Calculations on Na₂LiAuSe₂ (Ibam, orthorhombic) with r2SCAN shifted to the HSE06 gap yield a refractive index along the a axis at 589 nm of 2.41, a real part of the refractive index for E ∥ b at 589 nm of 2.29 and a refractive index at 589 nm for light polarized along c of 2.19.

With DFT (r2SCAN), we obtain for Nb₅W₄Mn (P4/mmm, tetragonal) an imaginary dielectric function ε_2 (interband only) at 3 eV of 20 and an imaginary dielectric function ε_2 (interband only) at 5 eV of 21.

Calculations on C₁₆H₂Br₂F₁₀N₄ (P1̄, triclinic) with r2SCAN+rVV10 yield a formation enthalpy of -0.61 eV/atom.

With r2SCAN+U, we obtain for K₂Cu₃RhF₁₂ (P1̄, triclinic) a ⟨V_Bader⟩(K) of 20.2 Å3, a ⟨V_Bader⟩(Cu) of 9.3 Å3, a ⟨V_Bader⟩(Rh) of 10.6 Å3 and a ⟨V_Bader⟩(F) of 14.2 Å3.

With r2SCAN+rVV10, we obtain for TiTeSe₄ (Imma, orthorhombic) a bulk/shear modulus ratio of 1.61, a longitudinal wave speed c_L of 3.61 km s⁻¹, a shear wave velocity of 2.10 km s⁻¹, an average sound velocity of 2.33 km s⁻¹, a T_Debye of 235 K and a minimum lattice thermal conductivity κ_min of 0.50 W/mK.

With DFT (r2SCAN), we obtain for CaRhF₆ (R3̄, rhombohedral) a VB effective density of states at room temperature of 1.7e+21 cm⁻³, a splitting between the top valence band and the next same-spin band of 0.00 eV and an E_VBM − E_VBM(opposite spin) of 0.34 eV.

Calculations on C₃₀H₂₂N₄O₈ (P1̄, triclinic) with r2SCAN+rVV10 yield a NN H–O separation of 1.05 Å, a NN C–H separation of 1.08 Å, a NN H–N separation of 1.10 Å, a NN C–O separation of 1.22 Å, a NN C–N separation of 1.33 Å and a shortest C–C distance of 1.38 Å.

With DFT (r2SCAN), we obtain for La₂CoN₃ (Immm, orthorhombic) a saturation magnetisation μ_0M_s of 0.28 T and a P(E_F) of -68 %.

With DFT (r2SCAN), we obtain for LaIn₂Ge (P4/mmm, tetragonal) a shortest In–In distance of 3.18 Å and a NN La–Ge separation of 3.18 Å.

With r2SCAN+rVV10, we obtain for Cs2NpBr8 (C2/m) an in-plane effective electron mass m*_e,∥ of 5.1 mₑ, an electron density-of-states effective mass of 5.5 mₑ, an effective density of states in the conduction band at room temperature of 3.3e+20 cm⁻³, an energy separation to the next conduction band of the same spin of 0.04 eV, an E_CBM(opposite spin) − E_CBM of 0.63 eV and a hole effective mass of 6.2 mₑ.

Calculations on CaZnOSe (P63mc) with r2SCAN + spin-orbit coupling yield a r2SCAN+SOC band gap of 2.62 eV.

With r2SCAN+rVV10, we obtain for antiperovskite Sr₃SbN a modulus of rigidity (G) of 42.9 GPa, an elastic modulus of 101 GPa, a negative ratio of transverse to axial strain of 0.18, a crystal density of 4.81 g cm⁻³, a B of 51.9 GPa and an A_U of 0.02.

Calculations on BaPaPO₂ (P4mm, tetragonal) with DFT (r2SCAN) yield a NN Pa–O separation of 2.21 Å, a NN Pa–P separation of 2.71 Å and a NN Ba–O separation of 2.95 Å.

Calculations on Na₂UF₈ (I4/mmm, tetragonal) with hybrid DFT (HSE06) yield a computed bandgap of 4.67 eV.

With r2SCAN+rVV10, we obtain for Cs₃Sr₂PaTe₆ (C2/m, monoclinic) a NN Pa–Te separation of 3.03 Å, a NN Sr–Te separation of 3.32 Å and a NN Cs–Te separation of 3.75 Å.

With r2SCAN+rVV10, we obtain for C₁₃H₉N₃O₄Se (P1̄, triclinic) a hole mass 7° off the (010) normal of 5.4 mₑ, a hole mass m_h at 6 degrees from [101] of 13 mₑ and an effective mass of holes at 19° to the a-axis of 28 mₑ.

Calculations on Cs₂Mo₃O₉(TeO₃) (P6₃, hexagonal) with DFT (r2SCAN) yield a m_e* of 3.40 mₑ.

With r2SCAN+U shifted to the HSE06 gap, we obtain for HgMo(SO₄)₂ (R3̄, rhombohedral) a long-wavelength refractive index of 2.01, an ε_inf of 4.03, a n at 589 nm of 1.59, a birefringence Δn at long wavelengths of 0.274, a 589 nm birefringence of 0.329 and an energy at which direct absorption first reaches 1 per micrometre of 1.25 eV.

With DFT (r2SCAN), we obtain for Ni4Ga3Al (R3) a second-order elastic constant C11 of 266 GPa, a second-order elastic constant C12 of 116 GPa, a second-order elastic constant C13 of 123 GPa, a second-order elastic constant C33 of 251 GPa, a second-order elastic constant C44 of 82.7 GPa and a second-order elastic constant C14 of 7.9 GPa.

With DFT (r2SCAN), we obtain for EuPdTl2 (Cmcm) a modulus of rigidity (G) of 13.0 GPa, an elastic modulus of 36.2 GPa, a negative ratio of transverse to axial strain of 0.39, a crystal density of 11.1 g cm⁻³, a B of 51.7 GPa and an A_U of 6.6.

With r2SCAN+rVV10 shifted to the HSE06 gap, we obtain for Ba₂SnS₄ (P2₁/c, monoclinic) an energy at which direct absorption first reaches 1 per micrometre of 3.10 eV, a computed excess of the optical onset over the energy gap of 0.08 eV, an energy at which direct absorption first reaches 10 per micrometre of 3.62 eV, an optical absorption coefficient for vertical transitions at a wavelength of 589 nm of 0.00 per μm and a theoretical maximum power conversion efficiency of a 0.5 μm thick solar cell from direct absorption of 3.5 %.

With r2SCAN+rVV10, we obtain for C₁₄H₁₈Cl₂CrN₂ (P1̄, triclinic) a mean Bader effective charge Q_B of N of -1.36 e, a mean Bader effective charge Q_B of H of 0.06 e, a mean Bader effective charge Q_B of Cr of 1.35 e, a mean Bader effective charge Q_B of C of 0.13 e and a mean Bader effective charge Q_B of Cl of -0.72 e.

Calculations on C18H18ClNOS (P-1) with r2SCAN+rVV10 shifted to the HSE06 gap yield a long-wavelength refractive index of 1.84, an ε_inf of 3.37, a n at 589 nm of 1.91, a birefringence Δn at long wavelengths of 0.267, a 589 nm birefringence of 0.344 and a constringence of 14.

With DFT (r2SCAN), we obtain for MgNiRuSi (F4̄3m, cubic) an imaginary dielectric function ε_2 (interband only) at 3 eV of 12 and an imaginary dielectric function ε_2 (interband only) at 5 eV of 6.8.